DFT results

formula, space group, system, theory, remark, substitutional energy [eV]
BiYLaTe, "R3m, rhombohedral", "tellurium-site bromine (Br_Te), substitution level 1/7", HSE06 hybrid DFT, -, 0.99
Sn2GeSi2, C2/m, "In substituting for Ge, 1 in 6", rev-vdW-DF2, doubtful: it includes the strain energy of another functional's geometry, 0.69